compound, case, functional, remark, result
gas-phase ion-pair formation e⁻ + ZnEt(NMe2) → ZnEt⁻ + NMe2⁺ (rearranged) + e⁻, -, CCSD(T)//ωB97X-D3(BJ), not checked against measurements, "E_th (thermochemical, 0 K) 8.04 eV"
gaseous W(CO)4(N2), name: tetracarbonyl(dinitrogen)tungsten, G0W0@ωB97X-D3(BJ)//ωB97X-D3(BJ), not checked against measurements, "ionization energy of occupied level 1, counted from the highest, degenerate levels grouped 7.9 eV; ionization energy of occupied level 2, counted from the highest, degenerate levels grouped 8.1 eV; ionization energy of occupied level 3, counted from the highest, degenerate levels grouped 13.9 eV; ionization energy of occupied level 4, counted from the highest, degenerate levels grouped 14.3 eV; ionization energy of occupied level 5, counted from the highest, degenerate levels grouped 14.7 eV; ionization energy of occupied level 6, counted from the highest, degenerate levels grouped 15.2 eV"
hydroxylated m-HfO₂(1̄11) (2.3 terminal OH and 2.3 μ-OH per nm²), "band of the O-H stretch of hydrogen-bonded OH bonded to two Hf (the lower in wavenumber of 2 such; one mode per cell) at the reacting site after the step O-H* + SiCl4 → O-SiCl3* + HCl, in-plane cell area of 1.3 nm²", rev-vdW-DF2, not checked against measurements; the product may have lower forms, "infrared intensity I_⊥ (per cell, field perpendicular to the surface plane) 20 km/mol"
gaseous V(NHMe)3, name: tris(methylamido)vanadium, ωB97M-V//ωB97X-D3(BJ), not checked against measurements, adiabatic ionization potential 6.34 eV
amorphous Al₂O₃/amorphous SiO₂ heterostructure, Si atom (bonded to 4 O at 1.60 to 1.64 Å; 3.1 Å from the defect's centre; 4.9 Å into the amorphous SiO2 from the interface) at an O vacancy (charge +2; 3.1 Å into the amorphous SiO2 from the interface) in a stack, PBEsol ΔSCF on HSE06 geometries, atoms' shifts narrowly missed their lab check; one small model of the interface; atoms move off their sites; the frozen core made Si's shifts 12% too large in test molecules; not converged with the cell's size, Si 2p core-level shift relative to the same atom in the defect-free structure 1.07 eV; initial-state contribution to the Si 2p core-level shift relative to the same atom without the defect 1.10 eV
Sn at the coincidence interface of Cu(111) with W(110), "one solute atom per 1.11 nm², matched at 10:8 surface cells, rotated by 5.3°, W strained by -0.3% and -2.3%", GGA-PBEsol, "the same calculation in r2SCAN missed its lab check; an idealized interface, with no sites tried inside the W; the conductor would break within itself first", "change in ideal work of separation per segregant atom, Rice-Wang thermodynamic model, segregant on the Cu fracture surface (negative if embrittling) -1.27 eV"
amorphous Ga2O3, "O atom (bonded to 3 Ga; 3.86 Å from the defect) at interstitial H (charge -1; as a hydroxyl; nearest metals Ga at 2.4 Å, Ga at 2.5 Å, Ga at 2.8 Å, Ga at 3.0 Å and Ga at 3.0 Å)", LAK on r²SCAN geometries, such values missed their lab check; a learned potential made the glass; metals trap two of the electrons; includes a lasting rearrangement of the glass, C_Q (e²qQ/h) of ¹⁷O 5.69 MHz
amorphous In-Ga oxide (In:Ga = 1:1), "In atom (bonded to 5 O; 3.56 Å from the defect) at an O vacancy (charge +2; the missing O was bonded to 1 In and 2 Ga; nearest metals Ga at 2.1 Å, In at 2.3 Å, Ga at 2.4 Å, Ga at 3.0 Å and In at 3.5 Å)", HSE06 on r²SCAN geometries, "such values missed their lab check, which had only other elements; a learned potential made the glass", nuclear quadrupole interaction constant C_Q(¹¹⁵In) -253 MHz